Computed values

crystal  system  method  minimum adsorbate–surface Si–Ni distance [Å]  minimum adsorbate–surface H–Ni distance [Å]  max. Si-H bond length (adsorbate) [Å]  Si-Si bond length of the adsorbed species [Å]
Si2H6 on Ni/Si-terminated NiSi(111) with 6.9 preadsorbed Cl atoms/nm²  simulation cell of 1.16 nm² in the surface plane  rev-vdW-DF2  2.70  1.62  1.58  2.36